{"compound": "amorphous Al₂O₃ with 7.2 F/nm²", "system": "ligand transfer F* + BCl3 → Cl* + BFCl2, which hands Cl to a top Al atom (originally bonded to 2 O and 2 F), 1.11 nm² supercell", "method": "r2SCAN+rVV10", "remark": "one patch of a glass that a learned potential made; the surface is metastable, as it has a lower form", "length of the newly formed Cl-Al bond in the product [angstrom]": 2.08}
{"compound": "pristine Si(001)(2×1)", "system": "band of the Ge-Si stretch of SiH2 bonded to Ge and Si (mixed with the motion of the slab's own bonds; one mode per cell) at the reacting site after the step Si2H6(g) → Si2H5* + H* (at the two atoms of one dimer (bare Si and bare Ge)), 2.4 nm² surface cell", "method": "r2SCAN+rVV10", "remark": "the product may have lower forms", "mean bond distance of the stretching bonds [angstrom]": 2.382, "Cartesian harmonic force constant k coupling the two atoms along their bond [eV/Å²]": 8.1, "proportion of the band due to the named motion [%]": 25}